Crystal; Symmetry; Method; Bulk modulus B_0 [GPa]; experiment
tetragonal ZrSr2Ge4O12; P4/nbm, tetragonal; r2SCAN; 131; -
tetragonal ordered CuTe0.75S0.25; I-42m, tetragonal; r²SCAN+rVV10; 72; -
triclinic V7S13; P1, triclinic; r2SCAN; 47; -
cubic CdRbBO3; P2_13, cubic; r²SCAN+rVV10; 53; -
rhombohedral Th2N; R-3m, rhombohedral; r2SCAN; 70; -
orthorhombic Ni4Hf3Si4; Immm, orthorhombic; r2SCAN; 189; -
NaAlSe2; I4/mcm; r2SCAN; 32; -
Hf14Ge3N12; P-6m2; r2SCAN; 228; -
monoclinic Ga3AsS3; Cc, monoclinic; r²SCAN+rVV10; 45; -
LiNO3; P4332; r²SCAN+rVV10; 15; LiNO3 (R-3c): bulk modulus = 40 GPa
trigonal Ir16CuY7O48; P31m, trigonal; r2SCAN; 148; -
rhombohedral Ta4Sc8KC8Cl8; R-3m, rhombohedral; r2SCAN; 57; -
orthorhombic Sc2BaSe4; Pnma, orthorhombic; r²SCAN+rVV10; 63; -
HfRuIrIn; P42/mmc; r2SCAN; 213; -
CuGe7V8O32; Cm; r²SCAN+U; 232; -
orthorhombic V5B6; Cmmm, orthorhombic; r2SCAN; 292; -
monoclinic Y4N2Te3; P2_1/c, monoclinic; r2SCAN; 59; -
Th3MnSi5; P-62c; r2SCAN; 112; -
trigonal SnSb2I2; P-3m1, trigonal; r²SCAN+rVV10; 18; -
monoclinic Ga2BAs3; Cc, monoclinic; r2SCAN; 89; -
rhombohedral FeNiTe; R3m, rhombohedral; r2SCAN; 107; -
triclinic thorium diphosphate (ThP2O7); P-1, triclinic; r2SCAN; 32; -
orthorhombic Mo3Ni2O12; Pbcn, orthorhombic; r²SCAN+U; 40; -
monoclinic Ga9Rh3Sc2; C2/c, monoclinic; r2SCAN; 134; -
MgGa2SiN4; I-42m; r2SCAN; 194; -
triclinic Gd16Si8O39; P1, triclinic; r2SCAN; 129; -
monoclinic Be2Zn2SeS3; P2_1, monoclinic; r²SCAN+rVV10; 85; -
trigonal Au17Pt27TaB6; P3m1, trigonal; LDA; 245; -
Ba3Nb8HO13; Cmmm; r2SCAN; 180; -
orthorhombic Al2Be7P2S4Cl6; C222, orthorhombic; r²SCAN+rVV10; 37; -
K2InGaTe4; I-42m; r²SCAN+rVV10; 22; -
tetragonal GaHg8Ge2AsTe16; P-4, tetragonal; r²SCAN+rVV10; 33; -